Calculated properties

When orthorhombic AlInN2 (Cmmm, no. 65) (at the lattice parameters of ScInN2) is calculated with DFT-PBEsol, the mean distance to the nearest neighbour is 2.198 Å and the mean distance from the Al site to its 6 nearest neighbours is 2.219 Å.
When CuAu-I-type Ga2AsSb is calculated with DFT-PBEsol, the mean distance to the nearest neighbour is 2.531 Å, the lattice constant a is 4.181 Å, the lattice constant c is 5.895 Å and the mean distance from the Ga site to its 4 nearest neighbours is 2.559 Å.
We ran DFT-r2SCAN on La2Ag17 (R-3m) (on the lattice of La2Zn17) and found that its mean distance to the nearest neighbour is 2.659 Å and its mean distance from the Ag site to its first shell of neighbours is 2.768 Å.
When hexagonal MoSSe (P-6m2, no. 187) (under biaxial strain of +3.6% in the (0001) plane, other dimensions fixed) is calculated with PBE+D3(BJ), the mean distance to the nearest neighbour is 2.491 Å, the shortest distance from Mo to its first shell of neighbours is 2.445 Å and the longest distance from Mo to its first shell of neighbours is 2.537 Å.
We ran DFT-PBEsol on rhombohedral LiBiCl6 (R-3, no. 148) (uniaxial ε_[0001] = +2%, ε_⊥ = 0) and found that its mean distance to the nearest neighbour is 2.520 Å, its shortest distance from Bi to its first shell of neighbours is 2.511 Å and its longest distance from Bi to its first shell of neighbours is 2.511 Å.
We ran DFT-PBE on orthorhombic WMoO6 (Amm2, no. 38) (shear strain of +2.25% between the [010] and [001] directions) and found that its mean distance to the nearest neighbour is 1.785 Å, its shortest distance from O to its first shell of neighbours is 1.721 Å and its longest distance from O to its first shell of neighbours is 1.901 Å.
When orthorhombic In3GaAsSb3 (Pmm2, no. 25) (uniaxial ε_[010] = +1.6%, ε_⊥ = 0) is calculated with DFT-PBEsol, the mean distance to the nearest neighbour is 2.722 Å, the shortest distance from Sb to its first shell of neighbours is 2.692 Å and the longest distance from Sb to its first shell of neighbours is 2.812 Å.
We ran DFT-PBEsol on monoclinic Cu2NiSn (Pm, no. 6) (uniaxial ε_[100] = +1%, ε_⊥ = 0) and found that its mean distance to the nearest neighbour is 2.585 Å, its shortest distance from Cu to its first shell of neighbours is 2.545 Å and its longest distance from Cu to its first shell of neighbours is 2.894 Å.
We ran DFT-PBEsol on monoclinic HfW2TiO8 (Pm, no. 6) (uniaxial ε_[010] = -3%, ε_⊥ = 0) and found that its mean distance to the nearest neighbour is 1.955 Å, its shortest distance from W to its first shell of neighbours is 1.933 Å and its longest distance from W to its first shell of neighbours is 2.058 Å.
We ran DFT-r2SCAN on trigonal GaAlAs2 (P3m1, no. 156) (at the lattice parameters of GaAlP2) and found that its mean distance to the nearest neighbour is 2.365 Å and its mean distance from the As site to its 4 nearest neighbours is 2.367 Å.
When orthorhombic Sr2OI2 (Cmmm, no. 65) (at the lattice parameters of Ba2OI2) is calculated with DFT-PBE, the mean distance to the nearest neighbour is 3.053 Å and the mean distance from the Sr site to its 2 nearest neighbours is 2.577 Å.
When Si6GeSn5 (Cm) (+2.25% shear strain between [010] and [001]) is calculated with DFT-PBEsol, the mean distance to the nearest neighbour is 2.461 Å, the shortest distance from Sn to its first shell of neighbours is 2.569 Å and the longest distance from Sn to its first shell of neighbours is 2.834 Å.